Simulation summary

| Compound | Space group | Case | Method | Remark | Result |
|---|---|---|---|---|---|
| CsCl-type CoFe | - | (110) surface, 11.9 Å film | DFT (PBEsol) | - | D(E) averaged from about 0.2 eV below to about 0.2 eV above EF 0.625 states/eV per atom; spin polarisation in the vicinity of the Fermi level -50.91 %; largest atomic spin magnetic moment 2.851 μB |
| Ca6AuMg | C2/m | - | r2SCAN meta-GGA | - | D(E) averaged from about 0.2 eV below to about 0.2 eV above EF 1.033 states/eV per atom |
| orthorhombic GeSiV | F222, orthorhombic | (110) surface, 8.2 Å film | r2SCAN meta-GGA | - | D(E) averaged from about 0.2 eV below to about 0.2 eV above EF 0.753 states/eV per atom |
| orthorhombic CoSi₄Ti | Amm2, orthorhombic | (010) surface, 5.2 Å film | DFT-LDA | - | D(E) averaged from about 0.2 eV below to about 0.2 eV above EF 0.499 states/eV per atom |
| orthorhombic AsCr₂P | Pmn2₁, orthorhombic | (100) surface, 9.3 Å film | DFT (PBE) | doubtful | D(E) averaged from about 0.2 eV below to about 0.2 eV above EF 0.991 states/eV per atom |
| AlGeSr | - | (112̄0)-oriented slab, about 11 Å thick (on the ordered crystal's own axes), with Ga for the outermost Al | DFT (PBEsol) | - | D(E) averaged from about 0.2 eV below to about 0.2 eV above EF 0.461 states/eV per atom |
| orthorhombic N₃Nb₂Ti | Cmcm, orthorhombic | (010) surface, 22.9 Å film | r2SCAN meta-GGA | - | D(E) averaged from about 0.2 eV below to about 0.2 eV above EF 0.400 states/eV per atom |
| SrAl4 | I4/mmm | (100) surface, 4.4 Å film | PBE+D3 | doubtful | D(E) averaged from about 0.2 eV below to about 0.2 eV above EF 0.604 states/eV per atom |
| rock salt LuSe | - | - | DFT (PBEsol) | - | D(E) averaged from about 0.2 eV below to about 0.2 eV above EF 0.461 states/eV per atom; Fermi-surface average of vF 8.766 10⁵ m/s |
| tetragonal BiIn | P4/nmm, tetragonal | (100) surface, 12.2 Å film | PBE+D4 | doubtful | D(E) averaged from about 0.2 eV below to about 0.2 eV above EF 0.488 states/eV per atom |
| orthorhombic PtSi₂Ti | Pmn2₁, orthorhombic | (100) surface, 8.1 Å film | DFT (PBEsol) | - | D(E) averaged from about 0.2 eV below to about 0.2 eV above EF 0.503 states/eV per atom |
| tetragonal Ge₂Nb | I4/mmm, tetragonal | - | DFT (PBEsol) | - | D(E) averaged from about 0.2 eV below to about 0.2 eV above EF 0.303 states/eV per atom; Fermi-surface average of vF 7.057 10⁵ m/s |
| monoclinic NiPdSi₂ | P2₁/m, monoclinic | (010) surface, 5.1 Å film | DFT (PBE) | doubtful | D(E) averaged from about 0.2 eV below to about 0.2 eV above EF 0.370 states/eV per atom |
| rhombohedral Al₃Ni | R3̄m, rhombohedral | (112̄0) surface, 7.2 Å film | DFT (PBE) | - | D(E) averaged from about 0.2 eV below to about 0.2 eV above EF 0.521 states/eV per atom |
| monoclinic MoSi₄W | C2/m, monoclinic | (100) surface, 15.7 Å film | DFT (PBEsol) | - | D(E) averaged from about 0.2 eV below to about 0.2 eV above EF 0.315 states/eV per atom |
| TaNb4Ru5 | C2/m | (100) surface, 6.6 Å film | r2SCAN meta-GGA | - | D(E) averaged from about 0.2 eV below to about 0.2 eV above EF 0.811 states/eV per atom |
| TiVSi4 | Amm2 | - | rVV10 | - | D(E) averaged from about 0.2 eV below to about 0.2 eV above EF 0.501 states/eV per atom |
| Si2SnGe | P4/mmm | (110) surface, 13.6 Å film | DFT (PBE) | doubtful | D(E) averaged from about 0.2 eV below to about 0.2 eV above EF 0.540 states/eV per atom |
| rhombohedral CSi₃ | R3m, rhombohedral | (112̄0) surface, 9.9 Å film | MS2 | - | D(E) averaged from about 0.2 eV below to about 0.2 eV above EF 0.224 states/eV per atom |
| orthorhombic Si₂TiZr | Pmn2₁, orthorhombic | - | DFT-LDA | - | D(E) averaged from about 0.2 eV below to about 0.2 eV above EF 0.301 states/eV per atom |
| orthorhombic GePtSiTi | Pmn2₁, orthorhombic | - | DFT-LDA | - | D(E) averaged from about 0.2 eV below to about 0.2 eV above EF 0.412 states/eV per atom |
| rhombohedral CHfNTi | R3m, rhombohedral | (112̄0) surface, 6.3 Å film | DFT (PBEsol) | - | D(E) averaged from about 0.2 eV below to about 0.2 eV above EF 0.414 states/eV per atom |
| monoclinic Li₃Mg₂ | C2/m, monoclinic | (110) surface, 9.1 Å film | r2SCAN meta-GGA | doubtful | D(E) averaged from about 0.2 eV below to about 0.2 eV above EF 0.501 states/eV per atom |
| α-Sn | Fd3̄m, cubic | - | PBE+D3 | doubtful | D(E) averaged from about 0.2 eV below to about 0.2 eV above EF 0.085 states/eV per atom |